Computed values

4H-SiC, Mg–Si complex (Mg_Si–Si_C), 4H polytype, charge +1, spin 1/2, on the hexagonal site of Si and the quasi-cubic site of C, about Cs symmetry, nucleus: Si with 3 C at 1.86 to 1.89 Å and 1 Si at 2.47 Å, 2.47 Å from the atom with the most spin, mean of 2 alike by r2SCAN on HSE06 geometries (remark: this charge is never the stable one) => N↑ − N↓ in the atom's Voronoi cell 0.157 electrons
m-HfO₂, Y–H complex (Y_Hf–Hᵢ), charge -1, spin 1/2, about C1 symmetry, nucleus: Hf with 7 O at 2.05 to 2.23 Å, 3.34 Å from the atom with the most spin by r2SCAN on HSE06 geometries (remark: this charge is never the stable one) => N↑ − N↓ in the atom's Voronoi cell 0.035 electrons
Si, B–Se complex (B_Si–Se_Si), charge 0, spin 1/2, about Cs symmetry, nucleus: Se with 1 B at 2.38 Å and 3 Si at 2.51 to 2.54 Å, part of the defect, 2.53 Å from the atom with the most spin by PBEsol on HSE06 geometries (remark: probably depends on the cell's size) => N↑ − N↓ in the atom's Voronoi cell 0.035 electrons